1. L12 TiPd3, (001) in-plane biaxial strain of +2%, no out-of-plane cell relaxation: HSE06 min. optical phonon freq. at Γ (imag. as negative) 94.06 cm⁻¹
2. ZnAl2SnP4 (I-42m): PBEsol (remark: without LO-TO splitting) highest Γ-point phonon frequency 423 cm⁻¹
3. WNi3 (Pm-3n, cubic): PBEsol min. optical phonon freq. at Γ (imag. as negative) 97.46 cm⁻¹
4. Sc2FeCuCo4C2 (I4/mmm): r²SCAN density of electronic states g(E) within roughly 0.2 eV on either side of the Fermi level 0.569 states/eV per atom